DFT results

crystal; case; method; result
gaseous CHF=CF⁻; singlet, anion of: 1,2-difluorovinyl radical; ωB97X-D3(BJ); "least positive fluorine partial atomic charge (Hirshfeld) -0.21 e; max. Hirshfeld charge on one F atom -0.19 e; q_Hirshfeld of the C atom not bonded to H -0.41 e; net charge on the CH group from Hirshfeld population analysis -0.18 e"
gaseous (CF3CO)2O⁻; doublet, anion of: trifluoroacetic anhydride; ωB97X-D3(BJ); "least positive fluorine partial atomic charge (Hirshfeld) -0.13 e; max. Hirshfeld charge on one F atom -0.09 e; least positive carbon partial atomic charge (Hirshfeld) -0.05 e; max. Hirshfeld charge on one C atom 0.20 e; least positive oxygen partial atomic charge (Hirshfeld) -0.37 e; max. Hirshfeld charge on one O atom -0.17 e"